Simulation summary

[PBEsol] Sr5Si3 (space group I4/mcm, tetragonal), neutral Si-site vacancy (8-fold site), 32-atom cell: average DOS within approximately ±0.4 eV of the Fermi level = 0.486 states/eV per atom
[r2SCAN] CoNiAl2 (space group P21), (001) surface, 9.1 Å film (remark: doubtful: it includes the strain energy of another functional's geometry): surface energy = 2.71 J/m2
[BLYP] Ti2NbAl5 (space group Pmm2), neutral Nb-on-Al antisite (site 2 of 5), 32-atom cell: average DOS within approximately ±0.4 eV of the Fermi level = 0.575 states/eV per atom
[LAK] BaSeS3 (100) surface (space group P2_1/m, monoclinic), 16.3 Å film: ionization energy = 5.06 eV
[SevenNet-0 (machine-learned potential)] CsCl-type LiAg (110) surface, 6.7 Å film: surface energy = 0.54 J/m2
[PBE] corundum-type In2O3 (0001) surface (space group R-3c, rhombohedral), 12.3 Å film: ionization energy = 6.24 eV [observed: In2O3 (Ia-3): ionisation energy = 8.15 eV]
[RPBE] Ga2AlPSb2 (space group P3m1), (11-20) surface, 4.2 Å film: computed lowest direct band-gap energy E_dir = 1.612 eV
[r2SCAN] GeSiCSn (space group P3m1, trigonal), neutral Si-site vacancy (next to 1 C), 32-atom cell, from the pure elements (remark: doubtful): formation enthalpy = 2.93 eV
[LDA] rock-salt TiN (110) surface, 10.4 Å film: E_vac − EF = 3.14 eV [observed: TiN (Fm-3m): work function = 3.74 eV]
[PBEsol] NaCl, (001) film, about 14 Å thick, with Ag for the outermost Na: ionization energy = 5.82 eV
[PBE] MgZnSiO4 (space group Imma): ΔHf = -2.34 eV/atom
[PET-OMAD-S (machine-learned potential)] TaMo4 (110) surface (space group I4/m, tetragonal), 9.9 Å film: surface energy = 3.33 J/m2